{"formula": "Ru2SiO7", "sg": "C2/c", "xc": "r²SCAN+rVV10", "density [g/cm³]": 5.28, "energy above competing phases [meV/atom]": 71, "cohesive energy [eV/atom]": 5.41}
{"formula": "InZr2SiN5", "sg": "#129", "xc": "DFT (r2SCAN)", "density [g/cm³]": 5.81, "energy above competing phases [meV/atom]": 222, "cohesive energy [eV/atom]": 5.78}
{"formula": "MgBe8C3N2", "sg": "#164", "xc": "r²SCAN+rVV10", "density [g/cm³]": 2.71, "energy above competing phases [meV/atom]": 11, "cohesive energy [eV/atom]": 5.32}
{"formula": "HfWOs2", "sg": "Fm-3m", "xc": "DFT (r2SCAN)", "density [g/cm³]": 19.27, "energy above competing phases [meV/atom]": 342, "cohesive energy [eV/atom]": 7.70, "states at Fermi level [per eV per atom]": 1.14}
{"formula": "iron(III) fluoride", "sg": "#12", "xc": "r²SCAN+U", "density [g/cm³]": 4.30, "energy above competing phases [meV/atom]": 235, "experimental value": "FeF3 (hexagonal): density 3.52 g/cm³"}
{"formula": "β-krypton difluoride", "xc": "r²SCAN+rVV10", "density [g/cm³]": 3.51, "energy above competing phases [meV/atom]": 19, "cohesive energy [eV/atom]": 0.73, "experimental value": "KrF2 (solid): density 3.22 g/cm³"}
{"formula": "zinc chromium telluride (ZnCrTe2)", "sg": "#122", "xc": "r²SCAN+rVV10", "density [g/cm³]": 5.32, "energy above competing phases [meV/atom]": 163, "cohesive energy [eV/atom]": 2.91, "states at Fermi level [per eV per atom]": 0.35}
{"formula": "calcium ruthenium selenide (CaRu2Se5)", "sg": "#2", "xc": "DFT (r2SCAN)", "density [g/cm³]": 6.48, "energy above competing phases [meV/atom]": 174, "cohesive energy [eV/atom]": 4.21}
{"formula": "intermetallic CsNi3Ag5", "sg": "#191", "xc": "DFT (r2SCAN)", "density [g/cm³]": 6.98, "energy above competing phases [meV/atom]": 394, "cohesive energy [eV/atom]": 2.83, "states at Fermi level [per eV per atom]": 0.65}
{"formula": "Ca4AgO5", "sg": "C2/m", "xc": "DFT (r2SCAN)", "density [g/cm³]": 4.24, "energy above competing phases [meV/atom]": 40, "cohesive energy [eV/atom]": 5.12}
{"formula": "Li2FeVO4", "sg": "I-4m2", "xc": "r²SCAN+U", "density [g/cm³]": 4.34, "energy above competing phases [meV/atom]": 33}
{"formula": "TaNbSi2N6", "sg": "P21/c", "xc": "DFT (r2SCAN)", "density [g/cm³]": 5.81, "energy above competing phases [meV/atom]": 49, "cohesive energy [eV/atom]": 6.42}
{"formula": "platinum tin sulfide (PtSnS2)", "sg": "#7", "xc": "r²SCAN+rVV10", "density [g/cm³]": 7.45, "energy above competing phases [meV/atom]": 40, "cohesive energy [eV/atom]": 4.49}
{"formula": "vanadium(III) oxyfluoride", "sg": "#65", "xc": "r²SCAN+U", "density [g/cm³]": 4.48, "energy above competing phases [meV/atom]": 112, "experimental value": "VOF (rutile, P42/mnm): density 4.41 g/cm³ (X-ray density, X-ray cell)"}
{"formula": "intermetallic Ni3Pt2Cu3", "sg": "#166", "xc": "DFT (r2SCAN)", "density [g/cm³]": 12.90, "energy above competing phases [meV/atom]": 38, "cohesive energy [eV/atom]": 4.71, "states at Fermi level [per eV per atom]": 0.78}
{"formula": "bismuth rhodium sulfide (BiRh3S6)", "sg": "#62", "xc": "r²SCAN+rVV10", "density [g/cm³]": 6.49, "energy above competing phases [meV/atom]": 59, "cohesive energy [eV/atom]": 4.39, "states at Fermi level [per eV per atom]": 0.06}
{"formula": "gallium vanadium sulfide (Ga2V4S7)", "sg": "#12", "xc": "DFT (r2SCAN)", "density [g/cm³]": 3.93, "energy above competing phases [meV/atom]": 30, "cohesive energy [eV/atom]": 4.58}
{"formula": "dimolybdenum carbide", "sg": "#141", "xc": "DFT (r2SCAN)", "density [g/cm³]": 9.18, "cohesive energy [eV/atom]": 6.35, "states at Fermi level [per eV per atom]": 0.424, "experimental value": "Mo2C (phase not stated): density 9.18 g/cm³ (pycnometry); Mo2C (β, hexagonal, P63/mmc): cohesive energy 7.18 eV per atom (atomization energy from thermochemical data at 298 K)"}
{"formula": "Ti2RhCu2Ge2Si2", "sg": "P4/nmm", "xc": "DFT (r2SCAN)", "density [g/cm³]": 6.71, "energy above competing phases [meV/atom]": 145, "cohesive energy [eV/atom]": 4.80, "states at Fermi level [per eV per atom]": 0.34}
{"formula": "W2Ge", "sg": "P4/nmm", "xc": "DFT (r2SCAN)", "density [g/cm³]": 15.80, "energy above competing phases [meV/atom]": 77, "cohesive energy [eV/atom]": 6.53, "states at Fermi level [per eV per atom]": 0.22}
{"formula": "Ga2AlB3", "sg": "P-3", "xc": "DFT (r2SCAN)", "density [g/cm³]": 4.51, "energy above competing phases [meV/atom]": 171, "cohesive energy [eV/atom]": 4.51, "states at Fermi level [per eV per atom]": 0.21}
{"formula": "tin molybdenum nitride (SnMoN2)", "sg": "#39", "xc": "r²SCAN+rVV10", "density [g/cm³]": 7.03, "cohesive energy [eV/atom]": 5.04, "states at Fermi level [per eV per atom]": 0.23}
{"formula": "rhodium platinum zinc germanide (Rh3PtZn3Ge)", "sg": "#160", "xc": "DFT (r2SCAN)", "density [g/cm³]": 11.84, "cohesive energy [eV/atom]": 4.36, "states at Fermi level [per eV per atom]": 0.148}
{"formula": "intermetallic ZrNbFe4", "sg": "#216", "xc": "DFT-PBEsol", "density [g/cm³]": 8.55, "energy above competing phases [meV/atom]": 33, "states at Fermi level [per eV per atom]": 1.43}
{"formula": "BiHg3SeS3Br", "sg": "#6", "xc": "r²SCAN+rVV10", "density [g/cm³]": 7.12, "energy above competing phases [meV/atom]": 65, "cohesive energy [eV/atom]": 2.34}
{"formula": "LiFeS2", "sg": "R3m", "xc": "DFT (r2SCAN)", "density [g/cm³]": 2.66, "cohesive energy [eV/atom]": 3.86}
{"formula": "Ca3Sb2As4", "sg": "#12", "xc": "r²SCAN+rVV10", "density [g/cm³]": 4.80, "cohesive energy [eV/atom]": 3.53, "states at Fermi level [per eV per atom]": 0.009}
{"formula": "bismuth gallium oxide (BiGaO3)", "sg": "#26", "xc": "DFT (r2SCAN)", "density [g/cm³]": 8.44, "energy above competing phases [meV/atom]": 42, "cohesive energy [eV/atom]": 4.39}
{"formula": "intermetallic VPd2Cu", "sg": "#139", "xc": "DFT (r2SCAN)", "density [g/cm³]": 9.87, "energy above competing phases [meV/atom]": -2, "cohesive energy [eV/atom]": 4.43, "states at Fermi level [per eV per atom]": 0.51}
{"formula": "NbP2Se7", "sg": "#12", "case": "no spin", "xc": "r²SCAN+rVV10", "density [g/cm³]": 4.66, "cohesive energy [eV/atom]": 3.64}
{"formula": "Bi2ZnZrO6", "sg": "P21/c", "xc": "r²SCAN+rVV10", "density [g/cm³]": 7.83, "energy above competing phases [meV/atom]": 26, "cohesive energy [eV/atom]": 5.11}
{"formula": "chromium titanium oxide (CrTiO3)", "sg": "#2", "xc": "r²SCAN+U", "density [g/cm³]": 4.79, "energy above competing phases [meV/atom]": 23}